compound; case; functional; remark; result
ferroelectric orthorhombic hafnium oxide; Mg incorporated on the Hf sublattice adjacent to La incorporated on the Hf sublattice, charge 0, spin 1/2, about C1 symmetry, nucleus: O with 3 Hf at 2.05 to 2.24 Å, 2.48 Å from the atom with the most spin; r²SCAN on HSE06 geometries; "the electron may be partly the host's own; in a test radical the isotropic part was over 25% off the all-electron value"; "isotropic ¹⁷O hyperfine coupling a -29.2 MHz; axial ¹⁷O hyperfine coupling b (A∥ = a + 2b) -23.3 MHz"
sapphire (alumina); O interstitial adjacent to Hf incorporated on the Al sublattice, charge +2, spin 1/2, about C1 symmetry, nucleus: O with 1 O at 1.35 Å, 1 Al at 1.78 Å and 1 Hf at 2.45 Å, part of the defect and with the most spin; PBEsol on HSE06 geometries; -; "isotropic ¹⁷O hyperfine coupling a -21.8 MHz; axial ¹⁷O hyperfine coupling b (A∥ = a + 2b) -75.4 MHz; net spin on the atom (in its Voronoi cell) 0.410 electrons"